dissociation step *CCHCHCO → *CHCHC + *CO on the (0001) facet of Ru | rev-vdW-DF2 (remark: not checked against measurements) | ΔE_rxn (species adsorbed separately): -0.30 eV